crystal; space group; functional; result
SrCaNi2In4; Amm2; DFT (r2SCAN); "principal component of the electric field gradient at the strontium site 4.21 ×10²¹ V/m²; asymmetry parameter η of the Sr EFG tensor 0.47; magnitude of e²qQ/h at the Sr site 31.0 MHz; highest NQR transition frequency for Sr 5.08 MHz; principal component of the electric field gradient at the calcium site 2.35 ×10²¹ V/m²; asymmetry parameter η of the Ca EFG tensor 0.90"
ScZrIr2Ga4; Amm2; DFT (r2SCAN); density of states at the Fermi energy 0.53 per eV per atom
MgSnSi4O10; P4/ncc; DFT (r2SCAN); "principal component of the electric field gradient at the magnesium site 0.56 ×10²¹ V/m²; asymmetry parameter η of the Mg EFG tensor 0.00; magnitude of e²qQ/h at the Mg site 2.71 MHz; highest NQR transition frequency for Mg 0.813 MHz; principal component of the electric field gradient at the tin site 4.61 ×10²¹ V/m²; asymmetry parameter η of the Sn EFG tensor 0.00"
BiNiRhO6; P42nm; hybrid DFT (HSE06); calculated smallest direct band-gap energy Eg,dir 1.18 eV
MgZn2(AsO4)2; P21/c; r2SCAN shifted to the HSE06 gap; "RI (long-wavelength limit) 1.69; ε∞ 2.87; refractive index at 589 nm 1.71; static electronic birefringence 0.036; birefringence Δn at 589 nm 0.038; Abbe number Vd 50"
CsInBr3; P-1; r2SCAN+rVV10; "band gap pressure coefficient 102 meV/GPa; calculated band gap volume deformation potential -0.91 eV; calculated direct band gap deformation potential ∂Eg,dir/∂ln V -0.74 eV; bulk modulus B 8.9 GPa"
CaAl2As2O7; R32; DFT (r2SCAN); "average QTAIM charge of Ca 1.69 e; average QTAIM charge of Al 2.56 e; average QTAIM charge of As 1.77 e; average QTAIM charge of O -1.48 e"
SrIn6Sn; Cmmm; DFT (r2SCAN); "principal component of the electric field gradient at the strontium site 1.87 ×10²¹ V/m²; asymmetry parameter η of the Sr EFG tensor 0.29; magnitude of e²qQ/h at the Sr site 13.8 MHz; highest NQR transition frequency for Sr 2.28 MHz; principal component of the electric field gradient at the tin site -10.9 ×10²¹ V/m²; asymmetry parameter η of the Sn EFG tensor 0.48"
K2TaBr2Cl4; C2/m; r2SCAN+rVV10 shifted to the HSE06 gap; "RI (long-wavelength limit) 1.90; ε∞ 3.62; refractive index at 589 nm 1.70; static electronic birefringence 0.096; birefringence Δn at 589 nm 0.197; threshold energy for direct absorption of 1 per micrometer 1.51 eV"
LuOI; P4/nmm; hybrid DFT (HSE06); "calculated smallest direct band-gap energy Eg,dir 4.57 eV; calculated fundamental gap including spin–orbit effects 3.99 eV; calculated direct band gap with SOC 4.17 eV"
Sc4CoAs; Pnma; DFT (r2SCAN); magnetization M 0.2 μ_B/atom
C14H20Br3IN2; C2/c; r2SCAN+rVV10; electron effective mass along [101] 12 m₀
LaAl7; Fm-3m; DFT (r2SCAN); "real part of the dielectric function at 633 nm -14; imaginary permittivity ε″ at 633 nm 33"
Y2Ni2Sn3; Cmcm; DFT (r2SCAN); ρλ product along the least favorable axis 33.6 ×10⁻¹⁶ Ω m²
LaMn5Ge3; Cmcm; DFT (r2SCAN); "average Bader volume per La atom 23.2 Å^3; average Bader volume per Mn atom 14.1 Å^3; average Bader volume per Ge atom 22.7 Å^3"
Y2IrAuGa4; Amm2; DFT (r2SCAN); average interband ε₂ between 800 and 2500 nm 25
Rb2Na(CO3)2; R-3m; DFT (r2SCAN); "n(Rb 4p) per atom summed over filled states 6.0; Rb 4p-band center vs. EF (occupied states) -9.29 eV; n(C 2p) per atom summed over filled states 1.4; C 2p-band center vs. EF (occupied states) -5.95 eV; n(O 2p) per atom summed over filled states 4.8; O 2p-band center vs. EF (occupied states) -3.17 eV"
BaAg2GaSn; P4/nmm; DFT (r2SCAN); "imaginary part of the interband dielectric function at 3 eV 7.4; imaginary part of the interband dielectric function at 5 eV 5.2"
CaRuSi3; I4mm; DFT (r2SCAN); "average Bader volume per Ca atom 12.9 Å^3; average Bader volume per Ru atom 22.9 Å^3; average Bader volume per Si atom 16.7 Å^3"
Li2ZrGeTe4; P2/m; r2SCAN+rVV10; "Zr 4d projected DOS at the Fermi level (states/eV per Zr atom) 0.11; Ge 4s projected DOS at the Fermi level (states/eV per Ge atom) 0.004; Ge 4p projected DOS at the Fermi level (states/eV per Ge atom) 0.00; Te 5s projected DOS at the Fermi level (states/eV per Te atom) 0.00; Te 5p projected DOS at the Fermi level (states/eV per Te atom) 0.006"
Mg6RhPt; I4/mmm; DFT (r2SCAN); "rigidity modulus 34.0 GPa; Young's modulus 85.5 GPa; ν 0.26; theoretical density 4.94 g/cc; bulk modulus B 53.5 GPa; universal anisotropy 3.0"
Ba3Ni4In4; I-43m; DFT (r2SCAN); "magnitude of e²qQ/h at the Ni site 1.53 MHz; highest NQR transition frequency for Ni 0.765 MHz; principal component of the electric field gradient at the indium site -18.5 ×10²¹ V/m²; asymmetry parameter η of the In EFG tensor 0.00; magnitude of e²qQ/h at the In site 345 MHz; highest NQR transition frequency for In 57.5 MHz"
C12H9BrN2O; P-1; r2SCAN+rVV10; "n(N 2p) per atom summed over filled states 3.6; centre of gravity of the occupied N 2p states with respect to the top of the valence band -5.03 eV; n(Br 4p) per atom summed over filled states 5.1; centre of gravity of the occupied Br 4p states with respect to the top of the valence band -2.63 eV"
WMo2Cl12; P-31m; r2SCAN+U+rVV10; "electron density-of-states effective mass 5.8 m₀; effective density of states in the conduction band at 300 K 3.5e+20 per cm³; energy separation to the next conduction band of the same spin 0.22 eV; valence-band hole effective mass 7.8 m₀; mh* (DOS) 13 m₀; effective density of states in the valence band at 300 K 1.2e+21 per cm³"
Ba3CuFe2O9; C2/m; r2SCAN+U; ΔHf -1.9 eV/atom
BaCeNiSe4; P21/m; r2SCAN+rVV10; "n(Ba 5p) per atom summed over filled states 6.0; Ba 5p-band center vs. EF (occupied states) -12.98 eV; n(Ce 5d) per atom summed over filled states 2.0; n(Ce 4f) per atom summed over filled states 1.2; Ce 4f-band center vs. EF (occupied states) -0.53 eV; n(Ni 3d) per atom summed over filled states 8.6"
Zr2CuAl8; P4/mmm; DFT (r2SCAN); "wavelength of the reflectance dip 530 nm; dip reflectivity R_dip 50 %"
Pb2As2O5; P21/c; DFT (r2SCAN); "n(As 4p) per atom summed over filled states 1.8; centre of gravity of the occupied As 4p states with respect to the top of the valence band -3.85 eV; n(O 2p) per atom summed over filled states 4.9; centre of gravity of the occupied O 2p states with respect to the top of the valence band -3.12 eV"
Na2LaBiO4; P2/m; hybrid DFT (HSE06); "calculated smallest direct band-gap energy Eg,dir 3.25 eV; calculated fundamental gap including spin–orbit effects 2.39 eV; calculated direct band gap with SOC 2.88 eV"
Hf4Pd15Al; P4/mmm; DFT (r2SCAN); "imaginary part of the interband dielectric function at 3 eV 22; imaginary part of the interband dielectric function at 5 eV 8.1"
TlLa3O6; Cmc21; DFT (r2SCAN); "shortest Tl–O bond length 2.09 Å; shortest La–O bond length 2.37 Å"
FeCo6Ga3; P21/m; DFT (r2SCAN); "ρλ product along the least favorable axis 19.7 ×10⁻¹⁶ Ω m²; spin polarization P of the electric current 93 %"